DFT results

GGA-PBEsol run on Pb4SnSSe4 (I4/m) (remark: without LO-TO splitting) finished: top zone-centre optical mode = 176 cm⁻¹
GGA-PBEsol run on Ti3Ta2Ru4Co (P4mm) (remark: without LO-TO splitting) finished: top zone-centre optical mode = 338 cm⁻¹
PET-OMat-S (machine-learned potential) run on Fe5Pt4Pd (P4/mmm) (remark: without LO-TO splitting) finished: top zone-centre optical mode = 291 cm⁻¹
EAM (force field) run on Ni3Cu2Al5 (Cmmm) (remark: doubtful: it relaxed to a cell whose proportions differ from the given one's by over 8%; without LO-TO splitting) finished: top zone-centre optical mode = 310 cm⁻¹
PET-MAD-S 1.6 (machine-learned potential) run on Au2Ag3In2 (C2/m) (remark: without LO-TO splitting) finished: top zone-centre optical mode = 149 cm⁻¹
PET-MAD-S 1.6 (machine-learned potential) run on InAu2Sb (R-3m) (remark: without LO-TO splitting) finished: top zone-centre optical mode = 117 cm⁻¹
PET-OMat-S (machine-learned potential) run on Zr6B2CS3 (C2/m) (remark: without LO-TO splitting) finished: top zone-centre optical mode = 556 cm⁻¹
MACE-MPA-0 (machine-learned potential) run on Ti2Mo3Si3 (Ibam) (remark: without LO-TO splitting) finished: top zone-centre optical mode = 394 cm⁻¹
PET-OMat-S (machine-learned potential) run on Sc4Pd2Ag (R-3m) (remark: without LO-TO splitting) finished: top zone-centre optical mode = 226 cm⁻¹
PET-OMat-S (machine-learned potential) run on Zr2CSi (Pmn21) (remark: doubtful: it relaxed to a cell whose proportions differ from the given one's by over 8%; without LO-TO splitting) finished: top zone-centre optical mode = 541 cm⁻¹
GGA-PBEsol run on Sc6RuGe2 (P-62m) (remark: without LO-TO splitting) finished: top zone-centre optical mode = 293 cm⁻¹
GGA-PBEsol run on Sn2GeSi (P21/m) (remark: without LO-TO splitting) finished: top zone-centre optical mode = 368 cm⁻¹